crystal	space group	system	method	remark	theoretical bandgap [eV]
CsRbS	P4/nmm, #129	-	rSCAN	-	2.28
CuGa3Sr	I4mm, #107	-	HSE06	-	0.00
Sr2RuInO6	Fm-3m	on the lattice of Sr2RuAlO6	HSE06	-	2.26
H2RbSi	C2, #5	-	LDA	-	1.84
titanium nitride bromide (TiNBr)	R-3m, #166	-	GLLB-SC	-	1.45
ScGe2SbTe5	Cm	-	PBEsol	doubtful	0.26
B20 cobalt monosilicide	-	uniaxial strain ∥ [110]: +1.2%	HSE12s	-	0.00
CaHgNi4	F-43m, #216	-	PBEsol	-	0.00